SrZnAsI (space group R-3m) by r2SCAN+rVV10 shifted to the HSE06 gap → refractive index in the long-wavelength limit 2.60, high-frequency dielectric constant ε_∞ 6.78, n at 589 nm 2.97, zero-frequency electronic birefringence Δn(0) 0.162, optical birefringence at 589 nm 0.407, lowest photon energy with direct absorption coefficient α_dir ≥ 1 μm⁻¹ 1.97 eV